Computed values

rVV10 run on ZrPtSb2Br2 (space group Pm) finished: electronic DOS in a window of about ±0.2 eV centered on the Fermi energy = 0.423 states/eV per atom